formula & symmetry & functional & result \\
\hline
C$_3$H$_5$N$_5$O$_6$ & P-1, #2 & r²SCAN+rVV10 shifted to the HSE06 gap & RI at 589 nm (35° from the c axis) 1.61; n (λ = 589 nm, E at 49° to a) 1.93; refractive index n at 54° from [010] (λ = 589 nm) 2.06 \\
Bi$_6$Ti$_3$MoO$_{18}$ & P1, #1 & r²SCAN & calculated rate of change of the minimum vertical gap with the natural logarithm of volume 4.03 eV; bulk modulus of elasticity 71.2 GPa \\